DFT results

Zn atom adsorbed on the Co(0001) surface; detailed balance with unit sticking on r2SCAN+rVV10//rev-vdW-DF2 (remark: the same calculation in rev-vdW-DF2 missed its lab check on binding energies); log10 of the desorption rate constant in s⁻¹ (200 °C): -4.6; log10 of the desorption rate constant in s⁻¹ (300 °C): -1.5; log10 of the desorption rate constant in s⁻¹ (400 °C): 0.8
aqueous oxidation of the Si-Sb bond of SiH2(OH)-SbH2 (a cluster model of antimony-doped silicon) by peracetic acid, 3 further explicit waters, etchant at 1 mol/L, multistep oxidation; LC-ωPBE-D3(BJ)/SMD//B3LYP-D4 (remark: this method missed its lab check; the change with temperature is unreliable; B3LYP-D4 and ωB97M-V disagree, so the saddle may be misplaced); log10 of the Eyring rate per bond in s⁻¹ (80 °C, 1 mol/L of etchant): -4.1
rutile TiO2, (100) film at +3% biaxial strain, space group Pnn2; PBEsol (remark: not checked against measurements); strain energy relative to the stress-free cell: 48.7 meV per formula unit; mean in-plane stress (positive if tensile): 8.0 GPa
a free-standing (01-12) film of 10 cation layers cut from α (corundum, R-3c) Al2O3, indexed on a 4.8 × 4.8 × 13.0 Å cell, bare; r2SCAN+rVV10 (remark: not checked against measurements; the k-mesh can miss a band edge); electron affinity (from the bulk band edge, mean of both faces): 0.14 eV
F atom elimination from (CF<sub>3</sub>)<sub>2</sub>CO upon gas-phase electron capture to leave the CF<sub>3</sub>C(O)CF<sub>2</sub>⁻ anion, parent molecule: hexafluoroacetone; B2GP-PLYP-D3(BJ)//ωB97X-D3(BJ) (remark: not checked against measurements); thermochemical threshold energy at 0 K: 2.27 eV
ferroelectric orthorhombic HfO<sub>2</sub>, tin interstitial migration, path: the lowest for long-range travel along one line, charge 0; r2SCAN (remark: not checked against measurements); migration barrier: 1.52 eV
gas-phase reaction Zr(MeCp)2Me(OMe) + NH3 → Zr(MeCp)Me(NH2)(OMe) + MeCpH; transition-state theory on ωB97M-V//PBE0-D3(BJ) (remark: not checked against measurements; the barrier from the reactants' complex may be much higher); log10 of the rate per molecule in s⁻¹ under 100 Pa of the co-reactant (200 °C): -13.7; log10 of the rate per molecule in s⁻¹ under 100 Pa of the co-reactant (300 °C): -10.9; log10 of the rate per molecule in s⁻¹ under 100 Pa of the co-reactant (400 °C): -8.9
Mo(110) (clean surface), MoO2Cl2 adsorbed on a full inhibitor layer of hexamethyldisilazane (bound by SiMe3(NHSiMe3) → SiC3H10N* + SiC3H9*; 1.3 per nm²), 1.54 nm² cell; rev-vdW-DF2//r2SCAN+rVV10 (remark: not checked against measurements; the adsorbed precursor is ionized, so this holds only at about one per cell); molecular adsorption energy (negative if bound): -0.52 eV